When a Si atom occupying an As lattice site (SiAs) (site 2 of 4) in In6NPAs4 [Pm] (1 out of 8) is calculated with r2SCAN+D3(BJ)+SOC, the substitutional energy is 1.73 eV.
We ran HSE on ordered Rb0.75K0.25H [Pm-3m] and found that its calculated maximum gap around the Fermi energy is 3.596 eV and its calculated E_gap (HOMO-LUMO) is 3.596 eV.
We ran HSEsol on LaTlI [P-3m1] and found that its calculated minimum direct band gap is 1.187 eV and its orientationally averaged effective hole mass (harmonic average) is 0.363 m₀.
When an AcTlSe2(11-20) slab [R-3m] (9.0 Å thick layer) is calculated with sX-LDA (remark: doubtful: it includes the strain energy of another functional's geometry), the γ_surf is 0.63 J m-2.
When an Ag atom occupying an In lattice site (AgIn) in zinc blende indium mononitride (1 out of 16) is calculated with HSE (remark: doubtful: a missing or small moment may come from starting with too little spin, or none), the total spin moment m_s of the cell is 0.250 Bohr magnetons and the maximum local spin moment is 0.049 Bohr magnetons.
When a Ta atom occupying a Nb lattice site (TaNb) (6-fold site) in ordered NbWS3.5Te0.5 [Cm] (1 out of 8) is calculated with HSE12s, the electronic DOS in a window of about ±0.4 eV centered on the Fermi energy is 0.379 states/eV per atom.
We ran r²SCAN on tetragonal potassium metaniobate and found that its cell length a is 3.976 Å and its lattice constant c is 4.107 Å. Experimentally, it has a = 3.997 Å (tetragonal perovskite).
When Rb4RhO4 [C2/m] is calculated with HSE, the calculated electronic band gap is 2.52 eV.